Simulation summary

## (111)-oriented CuNi3 surface (Pm-3m, no. 221), film thickness 4.0 Å
DFT-PBEsol results
work function: 5.14 eV

## orthorhombic silver(I) selenide, tellurium incorporated on the selenium sublattice (Te(Se)), 1-in-8 replacement
SevenNet-0 (machine-learned potential) results
substitution energy: 0.04 eV